{"formula": "CH3CH2OH adsorbed on Ir(111) precovered with 2.5 Me-amd per nm²", "case": "1.61 nm² cell, Me-amd: N,N'-dimethylacetamidinate", "xc": "rev-vdW-DF2", "remark": "this method missed its lab check on clean surfaces; the clean surface's cell may differ in width; it binds differently on the clean surface", "shift in adsorption energy vs. the clean surface (positive if weaker) [eV]": -0.01}
{"formula": "Zn adatom on Mo(110) precovered with 14.3 Zn atoms per nm²", "case": "1.75 nm² surface supercell", "xc": "rev-vdW-DF2", "remark": "this method missed its lab check on clean surfaces; the clean surface's cell may differ in width", "shift in adsorption energy vs. the clean surface (positive if weaker) [eV]": 0.80}
{"formula": "Si2H6 on the Co/Si-terminated CoSi(100) surface at an initial Si adatom coverage of 13.7 nm⁻²", "case": "1.17 nm² surface supercell", "xc": "RPBE//rev-vdW-DF2", "remark": "the same calculation in rev-vdW-DF2 missed its lab check on clean surfaces; an adsorbed state may be short-lived; it may split as it lands; it binds differently on the clean surface", "shift in adsorption energy vs. the clean surface (positive if weaker) [eV]": 1.56}
{"formula": "adsorbed C2H5 on Me-amd-precovered (3.1 nm⁻²) Ru(0001)", "case": "1.59 nm² cell, Me-amd: N,N'-dimethylacetamidinate", "xc": "RPBE//rev-vdW-DF2", "remark": "the same calculation in rev-vdW-DF2 missed its lab check on clean surfaces; the clean surface's cell may differ in width", "shift in adsorption energy vs. the clean surface (positive if weaker) [eV]": 1.27}
{"formula": "Rh(CH2CHCHCH2)Cp adsorbed on Rh(211) precovered with 7.9 NH per nm²", "case": "1.78 nm² cell", "xc": "optB88-vdW//rev-vdW-DF2", "remark": "the same calculation in rev-vdW-DF2 missed its lab check on clean surfaces; it binds differently on the clean surface", "shift in adsorption energy vs. the clean surface (positive if weaker) [eV]": 2.64}
{"formula": "AlH(CH3)2 adsorbed on Al/Ni-terminated NiAl(110) precovered with 2.4 dmap per nm²", "case": "1.64 nm² cell, dmap: 1-dimethylamino-2-propoxide", "xc": "r2SCAN+rVV10//rev-vdW-DF2", "remark": "the same calculation in rev-vdW-DF2 missed its lab check on clean surfaces; the layer rearranges into a higher form than its reference, and a lower one may exist; an adsorbed state may be short-lived; the layer has a lower arrangement that the search missed; the clean surface's cell may differ in width; it binds differently on the clean surface", "shift in adsorption energy vs. the clean surface (positive if weaker) [eV]": 0.04}